Within r2SCAN+rVV10, the etch step Br2(g) → Br (held as an anion, near the surface but with no covalent bond to it) + Br (on a further Si and its neighbour Si), with the surface's Si-Si parted (the first reaction of Br2 near the Si-Si dimer bond of (*Si)2(*SiH)SiBr) on hydrogen-passivated Si(100)-2×1 surface with one hydrogen atom on each dimer atom (1.18 nm² supercell) (remark: this method missed its lab check on barriers; another bond may react more easily) is found to have an activation energy E<sub>a</sub> with respect to the adsorbed reactant state of 0.34 eV, an E(TS) − E(separated reactants) of -0.02 eV, a reverse barrier height of 0.04 eV and an effective activation energy E<sub>a</sub>,eff (greatest rise from any state to any later state) of 0.34 eV. Within r2SCAN+rVV10, the band of the antisymmetric Ru-C stretch of CH bonded to two C and Ru (the lower in wavenumber of 2 such; one mode per cell) at the reacting site after the step Ru(EtCp)2 → C14H17Ru* + H* (Ru(EtCp)2 dissociates at a C-H bond of an ethyl's CH3) on bare Ir(111) surface (1.0 nm² supercell) (remark: such values missed their lab check in r2SCAN+rVV10; the product may have lower forms) is found to have a harmonic vibrational frequency of 382 cm^-1 and a harmonic vibrational frequency upon H-to-D isotopic substitution of 357 cm^-1. Tin substituting for indium adjacent to a native oxygen interstitial (Sn<sub>In</sub>–O<sub>i</sub>) in bixbyite In<sub>2</sub>O<sub>3</sub> (charge 0, spin 1/2, on the In site with 6 O at a mean 2.19 Å, about C1 symmetry, nucleus: In with 6 O at 2.09 to 2.21 Å, 3.84 Å from the atom with the most spin) was studied in PBEsol on HSE06 geometries (remark: this charge is never the stable one; the isotropic part lacks core polarization), where its ¹¹⁵In isotropic hyperfine constant equals -36.2 MHz and its b(¹¹⁵In) (A∥ = a + 2b) equals 4.07 MHz. the gas-phase abstraction B(CH3)3 + Br → B(CH2)(CH3)2 + HBr was studied in ωB97M-V//ωB97X-D3(BJ) (remark: this method missed its lab check on activation energies; the saddle lies below the separated products), where its enthalpy barrier at 298 K with respect to the free reactants on the doublet potential energy surface equals 35.7 kJ/mol. Tantalum diffusion by exchange with a vacancy in RhSi in Pnma (substitutional on the Rh site, paired with a Rh vacancy, b < a < c setting) was studied in r²SCAN, where its Bader atomic charge of tantalum in the transition-state configuration equals 1.22 e, its transition-state tantalum magnetic moment equals 0 Bohr magnetons, its V<sub>rel</sub> (saddle point) equals 6.2 Å3, its d<sub>min</sub>(Ta-Si) at the TS equals 2.52 Å and its d<sub>min</sub>(Ta-Rh) at the TS equals 2.66 Å. gaseous Sn(OH)4 (name: tetrahydroxotin) was studied in binary-encounter-Bethe (BEB) theory on G0W0 levels//ωB97X-D3(BJ) (remark: not checked against measurements), where its σ<sub>ion</sub> (total, electron impact, 15 eV) equals 0.932 Å², its σ<sub>ion</sub> (total, electron impact, 20 eV) equals 3.14 Å², its σ<sub>ion</sub> (total, electron impact, 30 eV) equals 6.63 Å², its σ<sub>ion</sub> (total, electron impact, 50 eV) equals 9.98 Å², its σ<sub>ion</sub> (total, electron impact, 70 eV) equals 11.0 Å² and its σ<sub>ion</sub> (total, electron impact, 100 eV) equals 11.2 Å². Within PBEsol on rescaled r2SCAN geometries, bromine at an interstitial site (Br<sub>i</sub>) in Al<sub>2</sub>Au in Fm-3m (lowest-energy site, Br coordinated by 4 Al and 1 Au, host Au atoms relaxed off their lattice sites, Br<sub>2</sub>(g) reference) (remark: not checked against measurements; the lowest interstitial has a host atom off its site, which may take a high barrier to reach; in the undisturbed crystal it would dissolve less, bind to vacancies much more strongly and perhaps move faster) is found to have a heat of solution without zero-point correction of 2.77 eV and an E<sub>sol</sub> incl. r2SCAN ZPE of 2.78 eV. One triplet O2 molecule in glassy CaMgSi<sub>2</sub>O<sub>6</sub> was studied in transition-state theory on PBE0-D3(BJ) on r2SCAN+rVV10 geometries (remark: not checked against measurements; a learned potential made the glass; the search can miss sites where the gas takes an electron or reacts; uncertain by an order of magnitude or more; a real film may be far more permeable; in some cells a lower path may be missing, or what the saddle joins is unconfirmed, or one of the path's saddles is unconfirmed, so the barrier may be too low, or the top is approximate, as no saddle converged), where its base-10 logarithm of the dilute-gas permeability P in mol/(m s Pa) at 25 °C, median across 5 cells equals -47.7, its base-10 logarithm of the dilute-gas permeability P in mol/(m s Pa) at 200 °C, median across 5 cells equals -35.7, its base-10 logarithm of the dilute-gas permeability P in mol/(m s Pa) at 400 °C, median across 5 cells equals -29.6 and its base-10 logarithm of the dilute-gas permeability P in mol/(m s Pa) at 900 °C, median across 5 cells equals -23.3.